{"formula": "Ba2BiInSe5(011) surface", "sg": "Pnma", "xc": "r2SCAN+rVV10", "surface energy [J/m^2]": 0.34}
{"formula": "Ba4AgSc2O7Br2", "sg": "I4mm", "xc": "r2SCAN+rVV10", "G-modulus [GPa]": 43, "elastic modulus [GPa]": 107}
{"formula": "CaAgAsO4", "sg": "Cmcm", "xc": "DFT (r2SCAN)", "net magnetization [μ_B/atom]": 0.00}
{"formula": "Nb4O9(O2)", "sg": "P1", "xc": "DFT (r2SCAN)", "V/N [Å³ per atom]": 12.2}